{"compound": "carbon", "space_group": "#227", "system": "substitutional N impurity neighboring a substitutional Al impurity, charge -1, spin 1/2, about Cs symmetry, nucleus: N with 2 C at 1.41 Å and 1 Al at 1.71 Å, part of the defect, 1.99 Å from the atom with the most spin", "method": "hybrid DFT (HSE06)", "smallest-magnitude principal value of the ¹⁴N hyperfine tensor [MHz]": 103, "nitrogen-14 hyperfine interaction tensor eigenvalue with the middle absolute value [MHz]": 103, "¹⁴N hyperfine A-tensor eigenvalue with the largest absolute value [MHz]": 137, "core contribution to A_iso(¹⁴N) [MHz]": -9.64}
{"compound": "aqueous reaction SiF3(CH=CH2) + HF → CH2(=CH2) + SiF4", "system": "undissociated species, c = 1 mol/L, pure H2O as implicit solvent only", "method": "DLPNO-CCSD(T)/CBS//B3LYP-D4 plus ωB97M-V/SMD solvation", "remark": "checked against only a few measurements; the continuum hydrates HF too weakly", "change in Gibbs energy on reaction at 25 °C [kJ mol⁻¹]": -108.6}
{"compound": "SiO2 on strained Si0.75Ge0.25(110) lattice-matched in plane to Si", "system": "added F atom (bonded to 1 Si at 1.58 Å; 5.8 Å into the amorphous SiO2 from the interface) at an O dangling bond (backed by one Si) with F in place of the O (charge 0; 5.8 Å into the amorphous SiO2 from the interface) in a stack", "method": "HSE06 ΔSCF", "remark": "atoms' shifts narrowly missed their lab check; one small model of the interface", "F 1s line position on the binding-energy scale (Si0.75Ge0.25 VBM at zero, calibrated to one measured line) [eV]": 686.57}
{"compound": "anatase titanium dioxide", "system": "N-for-O substitution neighboring an Al-for-Ti substitution, charge +1, spin 1/2, about Cs symmetry, nucleus: O with 1 N at 1.33 Å and 2 Ti at 2.02 to 2.16 Å, 1.33 Å from the atom with the most spin", "method": "PBEsol on HSE06 geometries", "¹⁷O isotropic hyperfine coupling constant [MHz]": -13.2, "uniaxial hyperfine constant b of the oxygen-17 nucleus (A∥ = a + 2b) [MHz]": -51.0, "¹⁷O nuclear quadrupole coupling e²Qq/h [MHz]": -9.02, "atomic spin population (Voronoi partitioning) [electrons]": 0.297}
{"compound": "α-cristobalite SiO2(101) with 4.9 Q³ silanols/nm²", "system": "adsorbed product of the step O-Si(OEt)3* → O-SiH(OEt)2* + MeCH=O (earlier: Si(OEt)4 binds at O-H and loses OEt as EtOH), adsorbed at an areal density of 0.61/nm²", "method": "r²SCAN on r²SCAN+rVV10 geometries", "remark": "the product may have lower forms", "change in vacuum level on adsorption (after minus before) [eV]": -0.57}
{"compound": "threefold-coordinated Si atom with one dangling bond and three C neighbours, near the interface between Al2O3 and 4H-SiC(0001)", "system": "0.8 Å into the 4H-SiC from interface 1, the Si face, (0001), of 4H-SiC against Al2O3, total charge 0, reaction: Si• + HCl → Si-Cl + H", "method": "DFT (r2SCAN)", "remark": "one path at one site in one model; the start was held apart, and is no minimum; the path dips below its end; not checked against measurements", "reaction energy [eV]": -0.76}
{"compound": "bare Cu(100)", "system": "reaction Ti(NMe2)4 → Ti(NMe2)3* + NMe2* (dissociative adsorption), 1.01 nm² cell", "method": "rev-vdW-DF2//r²SCAN+rVV10", "remark": "r2SCAN+rVV10 missed its lab check on barriers; crowded by its periodic images", "activation energy with respect to the adsorbed reactant [eV]": 0.54, "saddle-point energy relative to the separated reactants [eV]": -0.62, "barrier for the reverse reaction [eV]": 0.08, "overall energy barrier (largest rise from any state to a later one) [eV]": 0.54}
{"compound": "monoclinic zirconia", "space_group": "#14", "system": "O monovacancy neighboring a Si-for-Zr substitution, charge -1, spin 1/2, on the O site with 3 Zr at a mean 2.09 Å, about C1 symmetry, nucleus: Zr with 6 O at 2.03 to 2.31 Å and 1 Si at 2.77 Å, 2.77 Å from the atom with the most spin", "method": "PBEsol on HSE06 geometries", "remark": "the isotropic part is numerically unsure by about 3 MHz; the isotropic part lacks core polarization", "isotropic component of the ⁹¹Zr hyperfine tensor [MHz]": -8.00}
{"compound": "hydroxylated wurtzite ZnO(10-10), with 3.0 terminal OH, 3.0 bridging OH and 3.0 H2O per nm²", "system": "O atom (in C2H3O2; bonded to C; accepting 2 H bonds from O) of reacted acetic acid (split into C2H3O2 (on Zn) and H (on O)), coverage 0.75 per nm²", "method": "HSE06 ΔSCF on r²SCAN+rVV10 geometries", "remark": "other products may be lower", "EB(O 1s) (adsorbate-free surface E_vac = 0, calibrated to one experimental line) [eV]": 536.46, "ΔEB(O 1s) relative to the substrate line [eV]": 1.51}
{"compound": "a Ga dangling bond (backed by three N) with added NH2 near the interface of Si3N4 on the polar faces of Al0.25Ga0.75N", "system": "0.6 Å into the Al0.25Ga0.75N from interface 1, the metal face, (0001), of Al0.25Ga0.75N against Si3N4", "method": "HISS", "remark": "one site in one model; the defect moves or rebonds away from this site; the site was built around H, so may be tight; a lower structure may be missing; the passivant also bonds to other atoms; its depth differs with its charge; not checked against measurements", "energy released on binding a free NH2 radical, EF at the CBM of Al0.25Ga0.75N [eV]": 3.06}
{"compound": "bilayer of PtSSe (Se-Pt-S from the bottom) on GaS with its upper layer shifted 1/6 of the cell's long diagonal from AbbA AbC stacking", "system": "sites lettered bottom to top, anions in capitals, strained to a common lattice, AbbA BcA at 1/3", "method": "r²SCAN+rVV10", "remark": "not checked against measurements", "ΔE relative to the AbbA BcA configuration [meV per unit cell]": 40.64, "vertical distance between the nearest atomic planes of adjacent layers [angstrom]": 3.588, "electrostatic potential step Δφ across the slab (vacuum above minus below) [mV]": -802.7}
{"compound": "amorphous InGaO_x (In/Ga = 2/1)", "system": "O atom (bonded to 2 In and 2 Ga; 3.70 Å from the defect) at an O vacancy (charge +2; the missing O was bonded to 3 In and 1 Ga; nearest metals Ga at 1.8 Å, In at 2.1 Å, In at 2.1 Å, In at 2.6 Å and Ga at 3.8 Å)", "method": "DFT (r2SCAN)", "remark": "such values missed their lab check; a learned potential made the glass; includes a lasting rearrangement of the glass", "¹⁷O quadrupolar coupling constant C_Q [MHz]": -1.39, "EFG asymmetry parameter η": 0.57}
{"compound": "low-density amorphous InGaZnO4 (4.75 g/cm³)", "system": "In atom (neighbours O at 2.15, 2.17, 2.20, 2.21, 2.35 and 2.55 Å; H at 2.33 Å; nearest metal Ga at 3.07 Å; 2.15 Å from the defect) at an O vacancy holding one H (charge 0; as H on metal; the missing O was bonded to 1 In and 3 Zn; nearest metals Zn at 1.8 Å, Zn at 1.9 Å, In at 2.1 Å, Zn at 2.3 Å and Zn at 3.4 Å)", "method": "LAK on r²SCAN geometries", "remark": "not checked against measurements; a learned potential made the glass; the isotropic part lacks core polarization; this form is never the stable one in HSE06", "a_iso(¹¹⁵In) [MHz]": 74.4, "principal ¹¹⁵In hyperfine coupling constant of least magnitude [MHz]": 72.5, "¹¹⁵In hyperfine coupling tensor principal component (intermediate in magnitude) [MHz]": 73.2, "principal value of A(¹¹⁵In) with the largest magnitude [MHz]": 77.4}
{"compound": "3C-SiC", "space_group": "F-43m", "system": "Mn on Si's site, 3C polytype, charge -1, spin 2, about Cs symmetry, nucleus: C with 3 Si at 1.83 to 1.86 Å and 1 Mn at 2.01 Å, 2.01 Å from the atom with the most spin", "method": "r²SCAN on HSE06 geometries", "remark": "in a test radical the isotropic part was over 25% off the all-electron value", "A_iso(¹³C) [MHz]": -8.81, "¹³C anisotropic hyperfine parameter b (A∥ = a + 2b) [MHz]": -1.31}
{"compound": "bare monoclinic HfO2(-111)", "system": "reaction H2 → H* + H* (dissociative adsorption), 1.31 nm² supercell", "method": "r²SCAN+rVV10", "change in the outward cell dipole on forming the adsorbed products, relative to the surface before the step [e Å]": -0.14}
{"compound": "metathesis reaction TiBr4 + Ga(CH3)3 → Ti(CH3)Br3 + Ga(CH3)2Br in the gas phase", "method": "ωB97X-D3(BJ)", "entropy of the singlet transition state for step 2 of 2 relative to the separated reactants at 298 K and 1 bar [J/(mol K)]": -176.9, "ΔZPVE (TS minus isolated reactants, singlet PES, step 2 of 2) [kJ mol⁻¹]": 5.2}
{"compound": "H-covered Ge(001)-2×1", "system": "reaction SiH3CH3(g) + H* → SiH2CH3* + H2(g) (exchange with a surface group; the two bonds swap partners) at a surface Ge atom, 2.56 nm² cell", "method": "transition-state theory on ωB97M-V//r²SCAN+rVV10 with a CCSD(T) cluster correction", "remark": "not checked against measurements", "base-10 logarithm of the per-site rate (s⁻¹, per free site) of barrier crossing from the gas at 1 Torr and 300 °C": -18.1, "base-10 logarithm of the per-site rate (s⁻¹, per free site) of barrier crossing from the gas at 1 Torr and 400 °C": -14.9, "base-10 logarithm of the per-site rate (s⁻¹, per free site) of barrier crossing from the gas at 1 Torr and 500 °C": -12.6, "log10 of the rate constant in s⁻¹ from the adsorbed state at 300 °C": -10.2, "log10 of the rate constant in s⁻¹ from the adsorbed state at 400 °C": -6.8, "log10 of the rate constant in s⁻¹ from the adsorbed state at 500 °C": -4.3}
{"compound": "α-AlF3(01-12) at its sixfold site", "system": "reaction Al* + 3 F* + PMe3(g) → Al vacancy + AlF3(PMe3)(g) at a top Al atom (originally bonded to 6 F), 1.92 nm² cell", "method": "r²SCAN+rVV10", "remark": "not checked against measurements", "overall reaction energy, normalised to the number of atoms removed [eV]": 4.08}
{"compound": "H3O⁺-assisted hydrolysis of WO2(OH)–OWO2OH (a cluster mimicking WO3) at the W–O bond in water", "system": "hydrolysis route, +1 explicit H2O, 1 M etchant", "method": "ωB97M-V/C-PCM//B3LYP-D4", "remark": "this method missed its lab check; in ωB97M-V/SMD it lies below a neighboring minimum, so is no barrier from that side; includes the metal's uptake of water; the metal may hold too few waters; with so few waters the separated reactants lie too high, so the etchant seems too reactive; forms with a further bridge, which can be much lower, were left out", "Gibbs free energy of activation for W–O bond cleavage at 25 °C relative to the separated reactants [kJ mol⁻¹]": 39.3}
{"compound": "gas-phase oxidative addition Rh(acac)(cod) + N2H4 → Rh(acac)(NH2)2(cod)", "system": "acac: acetylacetonate, cod: 1,5-cyclooctadiene", "method": "r²SCAN-D4//ωB97X-D3(BJ)", "remark": "the same calculation in ωB97M-V missed its lab check on activation energies; spin-contaminated", "enthalpy of activation at 298 K (singlet pathway, from separated reactants) [kJ mol⁻¹]": 154.3}
{"compound": "molybdenum", "space_group": "#229", "system": "(100) cleavage with Ta replacing Mo atoms at the fracture plane, Ta coverage 2.52 atoms nm⁻² or 1 per 4 primitive 1×1 cells, no net cell charge, cleavage through a 1.58 Å interlayer gap", "method": "DFT (r2SCAN)", "remark": "not checked against measurements; may be of another magnetic state; r2SCAN probably overstates the clean faces' magnetism", "ideal work of separation to form two relaxed surfaces [J/m^2]": 6.93}
{"compound": "amorphous In-Ga-Zn oxide (In:Ga:Zn = 1:2:1)", "system": "O atom (bonded to 3 In and 1 Zn; 3.42 Å from the defect) at an O vacancy (charge 0; the missing O was bonded to 1 In and 2 Zn; nearest metals Zn at 1.6 Å, In at 1.6 Å, Zn at 1.9 Å, Ga at 3.4 Å and Ga at 3.6 Å)", "method": "DFT (r2SCAN)", "remark": "not checked against measurements; a learned potential made the glass; with the core hole its sign may differ", "O 1s XPS binding energy shift (initial-state approximation) referenced to the mean of all O sites in the defect-free film [eV]": -0.02, "initial-state O 1s core-level shift (CLS) from the same atom's binding energy in the pristine structure [eV]": -0.31}
{"compound": "nickel monosilicide", "space_group": "#62", "system": "Os_i diffusion, cell setting with b < a < c", "method": "DFT (r2SCAN)", "Bader charge on Os in the most stable configuration [e]": -1.64, "Os magnetic moment in the lowest-energy configuration [μ_B]": 0, "ground-state relaxation volume [Å^3]": 19.2, "d_min(Os-Si) in the lowest-energy configuration [angstrom]": 2.32, "d_min(Os-Ni) in the lowest-energy configuration [angstrom]": 2.61}
{"compound": "amorphous 3:1:2 indium-gallium-zinc oxide", "system": "O atom (of those within 4 Å) whose 1s level changes most at an O vacancy (charge +2)", "method": "LAK with a full core hole on r²SCAN geometries", "remark": "such values missed their lab check; a learned potential made the glass; some sites aren't minima in HSE06; some sites include a lasting rearrangement of the glass", "O K-edge NEXAFS centroid shift from the defect-free reference at the same atom, averaged over 3 sites with 3 In nearest neighbors [eV]": 0.03, "per-atom defect-induced shift of the O K-edge centroid, averaged over the 3 O sites coordinated by 1 In, 1 Ga and 1 Zn [eV]": -0.35}